[r²SCAN] ScHf4N4 [I4/m, no. 87], dilute limit of Ru doping: Ru solution enthalpy = 1.80 eV, solution enthalpy ΔH_sol of Ru at the solid solubility limit = 3.16 eV, lattice volume change per dissolved ruthenium atom = -4.6 Å³
[r²SCAN] La4AsTe3 [Cmmm, no. 65]: crystallographic density D_x = 6.34 g/cm^3, formation energy with respect to competing phases = 3 meV atom⁻¹, cohesive energy = 5.05 eV atom⁻¹, N(E_F) = 0.51 per eV per atom
[HSE06+TS (on r2SCAN+rVV10's structures, with its gain from restacking)] MnSb2Se4 [R-3m, no. 166], scheme: MBD-FI, parts: layers: interlayer binding energy at the HSE06+TS level = 16.98 meV/Å²
[r2SCAN with independent particles and HSE06's gap, at 589 nm] columbite-type MgNb2O6, gap: HSE06, wavelength: 589, thickness: 500: real part of the refractive index at 589 nm (provided the direct gap exceeds the photon energy) = 2.18, birefringence Δn at 589 nm for a photon energy below the direct gap = 0.111
[r²SCAN] MnFe3Si4 [R3], interstitial Be: single-atom beryllium binding energy in the host = -1.60 eV, volume change on inserting one Be atom = 10.2 Å³, difference in total cell magnetic moment (with minus without one interstitial Be atom) = -1.79 μ_B
[r²SCAN] Pd5Al2Si [Pbam, no. 55]: modulus of rigidity = 51 GPa, elastic modulus = 139 GPa
[r²SCAN] ScInS3 [Fddd, no. 70]: ΔH_f = -1.42 eV atom⁻¹
[the study of a defect (r2SCAN, against HSE06's band edges)] tetragonal SiS2 [I-42d, no. 122], Ni at the Si position (NiSi): defect formation energy at mid-gap under the most favorable growth conditions = 1.42 eV
[r²SCAN] Ni2V4O9 [Cc, no. 9]: total magnetic moment per atom = 0.13 Bohr magnetons per atom
[r2SCAN+rVV10] Cu8Cd3RhSn4Te8Se8 [Imm2, no. 44]: incompressibility = 58 GPa
[RPBE] Pd3Te8 [R-3], (10-10) surface: DFT (RPBE) adsorption energy for H* = 0.28 eV, DFT (RPBE) adsorption energy for O* = 1.86 eV, difference in energy of adsorption (H minus O) at the GGA-RPBE level = -1.58 eV
[HSE06] PtGeSe [Pca21]: theoretical energy band gap = 0.91 eV